Computed values

In vacancy near the Al2O3/InP(001) interface with In termination, 9.4 Å into the InP from interface 2, the lower cation-terminated (001) face of InP against Al2O3, at a site bonded to 4 P / HISS (remark: one site in one model; a metastable level in HSE06; the same calculation in HSE06 missed its lab check) / E(-2/-3) − EV, with EV of InP 1.32 eV